r2SCAN+rVV10 predicts that ClF3 adsorbed on hydroxylated wurtzite ZnO(0001) with 5.6 bridging OH per nm² (0.92 intact molecules per nm²) (remark: partly dissociated, with a bond stretched by over 18%; the slab has an unscreened polarization field; at best metastable, as a reacted form is lower in r2SCAN+rVV10; a bond of the surface opens) has a shortest adsorbate–surface F–Zn distance of 2.04 Å, a shortest adsorbate–surface Cl–O distance of 1.79 Å, an O-H(surf)···F hydrogen bond length (shortest, H···F) of 1.80 Å and a largest Cl-F bond length change, adsorbed minus free molecule of 0.357 Å.